{"compound": "TaNbMo₂S₈", "space_group": "Pmm2, #25", "system": "V_{Mo}⁰ defect (site 1 of 2), relative to the pure elements, supercell of 24 atoms", "method": "r²SCAN+D3(BJ)", "defect formation enthalpy ΔH_f [eV]": 7.0}
{"compound": "In2Ga5PAs6", "space_group": "R3m", "system": "neutral As interstitial, 42-atom cell, from the pure elements", "method": "hybrid DFT (HSE06)", "remark": "doubtful: it includes the strain energy of another functional's geometry", "defect formation enthalpy ΔH_f [eV]": 3.1}
{"compound": "InBi₂Te₄", "space_group": "R3̄m, #166", "system": "Te_{In}⁰ defect, relative to the pure elements, supercell of 28 atoms", "method": "rVV10", "defect formation enthalpy ΔH_f [eV]": 1.2}
{"compound": "LaRu", "space_group": "P6₃/mmc, #194", "system": "Oᵢ⁰ defect, relative to the pure elements, supercell of 32 atoms", "method": "r²SCAN+rVV10", "remark": "doubtful", "defect formation enthalpy ΔH_f [eV]": -4.0}
{"compound": "Sc₂GeSe₄", "space_group": "R3m, #160", "system": "V_{Se}⁰ defect (site 4 of 4), relative to the pure elements, supercell of 28 atoms", "method": "optB86b-vdW", "remark": "doubtful: it includes the strain energy of another functional's geometry", "defect formation enthalpy ΔH_f [eV]": 3.7}
{"compound": "Si5C7", "space_group": "Pm", "system": "neutral C vacancy (site 6 of 7), 24-atom cell, Si-rich", "method": "r²SCAN+D4", "defect formation enthalpy ΔH_f [eV]": 2.3}
{"compound": "Sn₂GeSi₁₁", "space_group": "Cm, #8", "system": "V_{Si}⁰ defect (site 7 of 11), relative to the pure elements, supercell of 42 atoms", "method": "DFT (LDA)", "remark": "doubtful: it includes the strain energy of another functional's geometry", "defect formation enthalpy ΔH_f [eV]": 3.0}
{"compound": "ZrTaV₂Ge₂", "space_group": "P4mm, #99", "system": "Ta_{V}⁰ defect, relative to the pure elements, supercell of 24 atoms", "method": "mBEEF", "remark": "doubtful: it includes the strain energy of another functional's geometry", "defect formation enthalpy ΔH_f [eV]": 0.3}
{"compound": "In₅Al₂As₇", "space_group": "P1, #1", "system": "V_{Al}⁰ defect (site 2 of 2), relative to the pure elements, supercell of 28 atoms", "method": "DFT-PBEsol", "defect formation enthalpy ΔH_f [eV]": 3.5}
{"compound": "ScPd2Ni", "space_group": "P4/mmm", "system": "neutral Pd-on-Sc antisite, 32-atom cell, from the pure elements", "method": "DFT-PBEsol", "defect formation enthalpy ΔH_f [eV]": 3.2}
{"compound": "YSc6InN8", "space_group": "R3m", "system": "neutral In-on-Sc antisite (site 3 of 6), 48-atom cell, from the pure elements", "method": "DFT (r2SCAN)", "defect formation enthalpy ΔH_f [eV]": 4.7}
{"compound": "CaNiRuGe2", "space_group": "I-4m2", "system": "neutral Ni-on-Ge antisite, 25-atom cell, from the pure elements", "method": "hybrid DFT (HSE06)", "remark": "doubtful: it includes the strain energy of another functional's geometry", "defect formation enthalpy ΔH_f [eV]": 2.2}
{"compound": "Y3Ni2Zn", "space_group": "P4/mmm", "system": "neutral H interstitial, 24-atom cell, from the pure elements", "method": "OFR2", "remark": "doubtful: it includes the strain energy of another functional's geometry", "defect formation enthalpy ΔH_f [eV]": -0.6}
{"compound": "bismuth sodium titanate", "space_group": "P4mm, #99", "system": "V_{Ti}⁰ defect, relative to the pure elements, supercell of 40 atoms", "method": "vdW-DF2", "defect formation enthalpy ΔH_f [eV]": 12.5}
{"compound": "SnSi₃C₂Ge₂", "space_group": "P3m1, #156", "system": "Ge_{Si}⁰ defect (site 1 of 6), relative to the pure elements, supercell of 48 atoms", "method": "MACE-MPA-0 (machine-learned potential)", "defect formation enthalpy ΔH_f [eV]": 0.3}
{"compound": "K₃OBr", "space_group": "P4/mbm, #127", "system": "V_{Br}⁰ defect, relative to the pure elements, supercell of 30 atoms", "method": "r²SCAN+D4", "defect formation enthalpy ΔH_f [eV]": 4.7}